Calculated properties

Q: What does r2SCAN meta-GGA give for a Sn_In center (site 3 of 3) in In3GaP4 in I2_12_12_1, orthorhombic (1 in every 12 substituted)?
A: The unit-cell parameter a is 5.806 angstrom, the b lattice parameter is 5.827 angstrom, the c-axis length is 23.17 angstrom, the mean dopant–neighbour distance over the 4 closest atoms is 2.594 angstrom and the ΔV_atom/V_atom is 0.942 %.

Task: estimate the r2SCAN+rVV10 result for Cd5SSe4 in I-4m2, tetragonal.
Answer: calculated band gap Eg 1.09 eV

Q: What does rev-vdW-DF2 give for Rb3LuF6(010) surface in C2/m, monoclinic (film thickness 6.6 Å)?
A: The electron affinity χ is 1.92 eV.

Task: estimate the PET-OMAD-S (machine-learned potential) result for a neutral V_Nb center in Be12Nb in I4/mmm, tetragonal (niobium-rich, 52 atoms/cell).
Answer: energy of formation 4.04 eV

Task: estimate the r2SCAN meta-GGA result for a Sn_Pd center (next to 6 Al and 7 Pd) in Pd5Al3 in Pbam, orthorhombic (1 in every 20 substituted).
Answer: mean density of states in a window of roughly ±0.4 eV centred on EF 0.325 states/eV per atom

Task: estimate the MS0 result for ZrCoCu2(100) surface in I4/mmm, tetragonal (film thickness 5.4 Å).
Answer: mean density of states in a window of roughly ±0.2 eV centred on EF 0.474 states/eV per atom, spin polarization near EF -17.08 % and largest on-site spin moment 1.759 Bohr magnetons

Task: estimate the PBEsol+D3(BJ) result for KH2N(100) surface in P2_12_12, orthorhombic (film thickness 9.2 Å).
Answer: electron affinity χ 1.32 eV

Task: estimate the r2SCAN+rVV10 result for a Pt_Au center (next to 6 Au, 6 La and 2 Sr) in SrLa5Au6 in C2/m, monoclinic (1 in every 18 substituted).
Answer: mean density of states in a window of roughly ±0.4 eV centred on EF 0.753 states/eV per atom

Q: What does DFT (PBEsol) give for the (110) surface of La2YNi in Pnma (8.6 Å film)?
A: The E_surf is 1.01 J m⁻².

Task: estimate the DFT (PBEsol) result for Gd substituting for Ti in Ba2TiO4 in P21/c (1 in 4).
Answer: ΔE_sub 3.45 eV

Q: What does r2SCAN+rVV10 give for a neutral V_Co center (next to 6 Co and 6 Ni) in Co7Ni2 in P-31m, trigonal (supercell of 27 atoms)?
A: The mean density of states in a window of roughly ±0.4 eV centred on EF is 0.978 states/eV per atom, the spin polarization near EF is -69.14 %, the net spin magnetic moment per cell is 40.96 Bohr magnetons and the largest on-site spin moment is 1.993 Bohr magnetons.

Q: What does r2SCAN meta-GGA give for VMoC in Pca2_1, orthorhombic?
A: The unit-cell parameter a is 5.911 angstrom, the b lattice parameter is 4.598 angstrom and the c-axis length is 5.115 angstrom.

Q: What does HSE06 hybrid DFT give for the (001) surface of NiSeS in P213 (8.5 Å film) (remark: doubtful)?
A: The calculated direct gap Eg,dir is 0.562 eV.

Task: estimate the LAK result for an ultrathin sheet of PbAt2 in R-3m, rhombohedral (2-layer stack).
Answer: conduction-band effective mass 0.18 m_e

Q: What does HSE06+D3 give for a Br_I center in SrHI (strontium hydride iodide) in P4/nmm, tetragonal (25% Br doping)?
A: The calculated largest Eg near the Fermi energy is 4.496 eV and the calculated energy of the lowest unoccupied state relative to the highest occupied state is 4.496 eV.

Q: What does r2SCAN+SOC give for Zr2TaMoC4 in P1, triclinic?
A: The mean density of states in a window of roughly ±0.4 eV centred on EF is 0.354 states/eV per atom.